Calculated properties

| compound | symmetry | system | theory | electron effective mass [m_e] |
|---|---|---|---|---|
| orthorhombic Mg3ZnSe4 | No. 65 | - | PBE | 0.27 |
| monoclinic aluminum orthotantalate | No. 12 | -3% biaxial strain parallel to (001) | PBEsol | 1.07 |
| CsKH6PbO6 | R3 | - | PBE | 0.53 |
| tetragonal Sr2PbTiO6 | No. 87 | - | PBEsol | 0.39 |